Simulation summary

According to DFT-HSE06, a Cr interstitial defect next to substitutional Ge in diamond cubic Si in Fd-3m (charge +1, spin 5/2, about C2v symmetry, nucleus: Si with 4 Si at 2.33 to 2.42 Å and 1 Cr at 2.47 Å, 2.47 Å from the atom with the most spin, mean of 2 alike) (remark: the isotropic part lacks core polarization) has a ²⁹Si Fermi contact term of 8.14 MHz and a ²⁹Si anisotropic HFCC A_aniso (A∥ = A_iso + 2A_aniso) of 0.68 MHz. According to DD-PBE0 on HSE06 geometries, substitutional C on the N site next to substitutional C on the N site in β-Si3N4 (charge -1, spin 1/2, on the N site with 3 Si at a mean 1.73 Å and the N site with 3 Si at a mean 1.73 Å, about C3h symmetry, nucleus: Si with 4 N at 1.73 to 1.74 Å, 4.35 Å from the atom with the most spin, mean of 6 alike) (remark: this charge is never the stable one; the isotropic part lacks core polarization) has a ²⁹Si Fermi contact term of -1.09 MHz and a ²⁹Si anisotropic HFCC A_aniso (A∥ = A_iso + 2A_aniso) of -0.17 MHz. At the DFT-HSE06 level, C on O's site next to N on O's site in alpha-quartz SiO2 in P3221 (charge 0, spin 1/2, about C1 symmetry, nucleus: Si with 4 O at 1.61 Å, 4.4 Å from the atom with the most spin) (remark: the isotropic part lacks core polarization) shows a ²⁹Si Fermi contact term of -7.57 MHz and a ²⁹Si anisotropic HFCC A_aniso (A∥ = A_iso + 2A_aniso) of -0.63 MHz. At the r2SCAN on HSE06 geometries level, substitutional F on the C site in 4H-SiC in P6_3mc (4H polytype, charge +2, spin 1/2, on the quasi-cubic site of C, about Cs symmetry, nucleus: Si with 4 C at 1.87 to 1.91 Å, 2.88 Å from the atom with the most spin, mean of 2 alike) (remark: this charge is never the stable one; rough, as it's sensitive to the k-mesh; the isotropic part lacks core polarization) shows a ²⁹Si Fermi contact term of -30.7 MHz and a ²⁹Si anisotropic HFCC A_aniso (A∥ = A_iso + 2A_aniso) of -1.37 MHz.